DFT results

non-crystalline SiOₓ of composition x = 1.5 (Si44O66 cell), reaction Si-O + HCl → Si-Cl + H-O of one molecule with one Si-O bond, at one 1.66 Å bond picked for a low transition state, with the attacked Si bonded to 3 O and 1 Si, and the leaving O to 2 Si at an angle of 121° to the bond, with the molecule beside it, before it reacts; r²SCAN+rVV10 (remark: the glass is a bond-switching model); distance of the departing oxygen atom from the attacked silicon atom: 1.68 angstrom; distance from the molecule-derived Cl to the attacked Si site: 3.46 angstrom; interatomic distance between the reacting molecule's Cl and the migrating H: 1.31 angstrom; distance d(O–H) between the leaving and transferred atoms: 1.78 angstrom